r2SCAN predicts that a C dangling bond (backed by three Si) near the interface of SiO2 on the polar faces of 4H-SiC (0.8 Å into the 4H-SiC from interface 2, the C face, (000-1), of 4H-SiC against SiO2, total charge -1, reaction: C-H + H in a bond of the channel → bare C + H2) (remark: one path at one site in one model; the bonds that change differ from those named; an end point may not be fully relaxed; the path dips below its end; the same calculation in HSE06 missed its lab check) has an energy of the final state relative to the neutral dangling bond alone, H2 in the gas and an electron at the conduction edge of 4H-SiC of -1.15 eV.